Simulation summary

| Compound | Space group | Case | Method | Remark | Result | experiment |
|---|---|---|---|---|---|---|
| Li2Pt | P63/mmc | - | DFT (PBEsol) | - | density of states within about 0.2 eV of the Fermi level 0.151 states/eV per atom; elastic constant C11 118.0 GPa; elastic constant C12 55.86 GPa; elastic constant C13 17.69 GPa; elastic constant C33 127.3 GPa; elastic constant C44 -0.83 GPa | - |
| tetragonal Hf2Nb2CrN5 | I4/mmm | +2.4% equibiaxial strain in (001), other strain components zero | DFT (PBE) | - | density of states within about 0.2 eV of the Fermi level 0.440 states/eV per atom; spin polarisation near the Fermi level 4.30 %; largest spin moment on one atom 2.291 μB | - |
| R8 Ge | - | - | GFN1-xTB (tight binding) | - | density of states within about 0.2 eV of the Fermi level 0.094 states/eV per atom; shear modulus (Hill average) 34.20 GPa; Young's modulus (Hill average) 86.18 GPa; energy relative to the lonsdaleite structure 147.1 meV/atom; Poisson's ratio (Hill average) 0.260; Vickers hardness (empirical estimate) 5.164 GPa | Ge (Fd-3m): shear modulus = 55.7 GPa (isotropic average), Young's modulus = 130.3 GPa (298 K, quasi-isotropic), Poisson's ratio = 0.278 (close to -s12/s11, cube-axis value); Ge (diamond, Fd-3m): Knoop hardness = 780 kgf/mm² (300 K) |
| tetragonal SrCoSO2 | P4/mmm | - | DFT (PBE) | - | density of states within about 0.2 eV of the Fermi level 0.754 states/eV per atom; spin polarisation near the Fermi level -67.23 %; largest spin moment on one atom 1.812 μB | - |
| rock-salt ScN | Fm-3m | - | WC | - | density of states within about 0.2 eV of the Fermi level 0.029 states/eV per atom; shear modulus (Hill average) 168.0 GPa; Young's modulus (Hill average) 398.9 GPa; elastic constant C11 428.3 GPa; elastic constant C12 105.1 GPa; elastic constant C44 172.4 GPa | - |
| rhombohedral Ta2Nb2C3Si | R3m | - | DFT-LDA | - | density of states within about 0.2 eV of the Fermi level 0.525 states/eV per atom | - |
| orthorhombic CuPS2 | Amm2 | - | DFT (PBE) | - | density of states within about 0.2 eV of the Fermi level 0.314 states/eV per atom; mean Fermi velocity 5.194 10⁵ m/s | - |
| L10 MnGa | - | (001) biaxial strain, ε = +1% | DFT (PBE) | - | density of states within about 0.2 eV of the Fermi level 0.484 states/eV per atom; mean Fermi velocity 5.052 10⁵ m/s; spin polarisation near the Fermi level -29.26 %; largest spin moment on one atom 2.533 μB; energy relative to the unstrained cell 1.742 meV/atom; mean in-plane stress, positive in tension 2.196 GPa | - |
| Sn2SSe2Te | P3m1 | - | PBE+D3(BJ) | - | density of states within about 0.2 eV of the Fermi level 0.458 states/eV per atom | - |
| Sr2TiNbO6 | P4/mmm | +0.8% biaxial strain in the (100) plane | WC | - | density of states within about 0.2 eV of the Fermi level 0.201 states/eV per atom | - |
| corundum-type Ti2O3 | R-3c | - | DFT (PBE) | doubtful | density of states within about 0.2 eV of the Fermi level 0.400 states/eV per atom | - |
| rhombohedral Si5Ge4Sn | R3m | (0001) biaxial strain, ε = +1.6% | rev-vdW-DF2 | - | density of states within about 0.2 eV of the Fermi level 0.052 states/eV per atom | - |